Calculated properties

compound; symmetry; case; theory; remark; result
clean Ru(0001); -; band of the bend of SiH bonded to three Ru (2 modes per cell) at the reacting site before the step SiH2* → SiH* + H* (earlier: SiH4 dissociates at its bond to H, then the fragment gives H to the face), A_cell = 1.0 nm²; r²SCAN+rVV10; "such values missed their lab check in r2SCAN+rVV10; one H had left the Si atom beforehand, which the equation doesn't show"; "intensity-weighted harmonic frequency ΣI_iω_i/ΣI_i 503 cm⁻¹; harmonic wavenumber with deuterium substituted for hydrogen 367 cm⁻¹"
O/Mo(110) (2×1), 0.5 ML in threefold hollow sites; -; band of the antisymmetric N-H stretch of NH2 bonded to Mo and N (one mode per cell) at the reacting site after the step N2H4 → NHNH2* + H* (N2H4 dissociates at a bond to H), A_cell = 1.1 nm²; PBEsol; "such values missed their lab check in r2SCAN+rVV10; the product may have lower forms"; band position (harmonic approximation) 3355 cm⁻¹
Si(111), with one H on each top Si atom; -; "band of the antisymmetric Hf-N stretch of N bonded to two C and Hf (mixed with the rock of CH3 bonded to C; one mode per cell) at the reacting site after the step Si-H* + Hf(NEtMe)4 → Si-Hf(NEtMe)3* + HNEtMe, 1.2 nm² cell"; rev-vdW-DF2; the product may have lower forms; band position (harmonic approximation) 567 cm⁻¹
(101) surface of α-cristobalite SiO2 with 4.9 Q³ silanols/nm²; -; "band of the Si-O stretch of O bonded to Hf and Si (mixed with the Si-O stretch of OH bonded to Si; one mode per cell) at the reacting site after the step O-Hf(OMe)3* → O-HfH(OMe)2* + H2C=O (earlier: Hf(OMe)4 monomer binds at O-H and loses OMe as MeOH), A_cell = 1.6 nm²"; r²SCAN+rVV10; "such values missed their lab check in r2SCAN+rVV10; the product may have lower forms"; "band position (harmonic approximation) 1012 cm⁻¹; harmonic wavenumber with deuterium substituted for hydrogen 1014 cm⁻¹"
wurtzite GaN; P63mc; F on N's site next to Sc on Ga's site, charge +2, Cs symmetry, local vibrational mode: the only one, mainly a stretch of Sc-F, in a phonon gap; RPBE at r²SCAN's lattice; its lab check passed, but had no case like this; harmonic wavenumber ν̃ 420 cm⁻¹
AlN(10-10) (bare); -; "gain peak (mostly the antisymmetric C-H stretch of CH3 bonded to N; the 4th highest in wavenumber of 4 such) in the infrared difference spectrum (after less before, reacting groups only, field normal to the surface, 20 cm-1 line width) of the step Hf(NMe2)4 → Hf(NMe2)3* + NMe2*, A_cell = 0.9 nm²"; r²SCAN+rVV10; the product may have lower forms; band position (harmonic approximation) 2963 cm⁻¹
zircon-type HfSiO4; -; Si–Si defect pair (SiHf–SiHf), charge +3, C1 symmetry, local vibrational mode: the 2nd highest of 4 found about its light atoms, in a phonon gap; HSE06 at r²SCAN's lattice; "its lab check passed, but had no case like this; further local modes may be missing"; harmonic wavenumber ν̃ 760 cm⁻¹
β-Si3N4(0001) with surface densities of 6.0 nm⁻² for NH2 and 6.0 nm⁻² for NH; -; band of the less bonded N-H stretch of hydrogen-bonded NH2 bonded to Hf and Si (one mode per cell) at the reacting site before the step N-H* + N-HfCl3* → (N)2HfCl2* + HCl (earlier: HfCl4 binds at N-H and loses Cl as HCl), A_cell = 1.5 nm²; r²SCAN+rVV10; such values missed their lab check in r2SCAN+rVV10; "band position (harmonic approximation) 3473 cm⁻¹; harmonic wavenumber with deuterium substituted for hydrogen 2543 cm⁻¹"
hydroxylated m-HfO2(-111) with 2.3 terminal and 2.3 bridging OH groups per nm²; -; "band of the skeletal bend at Mo bonded to three Cl and three O (mixed with the skeletal bend at Hf bonded to Cl and six O; one mode per cell) at the reacting site after the step O-H* + MoOCl4 → O-MoOCl3* + HCl, A_cell = 1.3 nm²"; r²SCAN+rVV10; "such values missed their lab check in r2SCAN+rVV10; other bonds also changed, which the equation doesn't show; the product may have lower forms"; "band position (harmonic approximation) 372 cm⁻¹; harmonic wavenumber with deuterium substituted for hydrogen 371 cm⁻¹"
Si0.5Ge0.5(100) in which the dimer Si carries OH and the dimer Ge carries H, alternating sides along the row; -; "band of the Mo-O stretch of O bonded to Mo and Si (mixed with the Si-O stretch of O bonded to Mo and Si; one mode per cell) at the reacting site after the step O-H* + MoO2Cl2 → O-MoO2Cl* + HCl, A_cell = 1.2 nm²"; r²SCAN+rVV10; "one random arrangement of the alloy; the product may have lower forms"; "band position (harmonic approximation) 881 cm⁻¹; harmonic wavenumber with deuterium substituted for hydrogen 881 cm⁻¹"
amorphous InGaZnO4 with a surface OH density of 6.9 nm⁻²; -; band of the O-H stretch of weakly hydrogen-bonded OH bonded to In and Zn (one mode per cell) at the reacting site after the step O-H* + O-SiH2(NHtBu)* → (O)2SiH2* + tBuNH2 (earlier: SiH2(NHtBu)2 binds at O-H and loses NHtBu as tBuNH2), A_cell = 1.2 nm²; r²SCAN+rVV10; "such values missed their lab check in r2SCAN+rVV10; one small patch, and a learned potential made the glass; the product may have lower forms"; "band position (harmonic approximation) 3719 cm⁻¹; harmonic wavenumber with deuterium substituted for hydrogen 2708 cm⁻¹"
α-Al2O3(0001) (hydroxylated, bridging OH: 15.3 nm⁻²); -; "band of the bend of OH bonded to two Al (mixed with the bend of OH bonded to two Al and Ru; the lower in wavenumber of 2 such; one mode per cell) at the reacting site after the step O-H* + Ru(EtCp)2 → O-Ru(EtCp)* + EtCpH, A_cell = 1.4 nm²"; PBEsol; "such values missed their lab check in r2SCAN+rVV10; the product may have lower forms; less sure, as it couples to atoms that were held"; band position (harmonic approximation) 621 cm⁻¹